Compound, System, Method, Remark, "Decades of uptake selectivity, TiN(100) over SiO₂, at 150 °C", "Decades of uptake selectivity, TiN(100) over SiO₂, at 250 °C", "Decades of uptake selectivity, TiN(100) over SiO₂, at 350 °C"
bare TiN(100) versus amorphous SiO2 with 4.1 OH per nm², "initial uptake of HfCl4 after the inhibitor acetylacetone (enol) (100 Pa; a layer with a one-molecule gap in each cell wherever it stays), precursor at 10 Pa", transition-state theory on optB88-vdW//r2SCAN+rVV10 (no better than guessing on published processes), "r2SCAN+rVV10 missed its lab check on sticking probabilities; first steps on ideal surfaces, not a film's selectivity; one patch of a glass that a learned potential made; the slab has a lower form; this approach missed its lab check on selectivity; uptake on TiN(100) is rough", 0.0, 0.0, 0.1